DFT results

Calculations on LaScB2O6 (space group R-3, #148) with DFT (r2SCAN) yield a ΔHf of -3.30 eV atom⁻¹. Calculations on UBeN2 (space group Cmcm, #63) with DFT (r2SCAN) yield a magnetic moment per atom of 0.00 μ_B/atom. With DFT (r2SCAN), we obtain for AgTmF4 (space group Pmn21, #31) an average volume per atom of 12.9 Å³ per atom. Calculations on Sn3Rh2NiGd3 (space group P-62m, #189) with DFT (r2SCAN) yield a calculated density of 9.67 g/cm³, an energy above the convex hull of competing phases of -4 meV per atom, a cohesive energy per atom of 4.98 eV atom⁻¹ and a density of states at the Fermi level of 0.51 per eV per atom. Calculations on Li2Sb (space group P-62m, #189) with DFT-PBE yield a ΔHf of -0.58 eV atom⁻¹. Calculations on MnTcP2 (space group Pmn21, #31) with DFT (r2SCAN) yield a calculated density of 6.72 g/cm³, an energy above the convex hull of competing phases of -40 meV per atom, a cohesive energy per atom of 4.70 eV atom⁻¹ and a density of states at the Fermi level of 0.36 per eV per atom. Calculations on PdIr3Fe3Mn (space group C2/m, #12) with DFT (r2SCAN) yield a magnetic moment per atom of 0.00 μ_B/atom. Calculations on Mn4MgSe5 (space group I-4, #82) with hybrid DFT (HSE06) yield a calculated lowest direct bandgap of 3.28 eV and a calculated density of 4.09 g/cm³.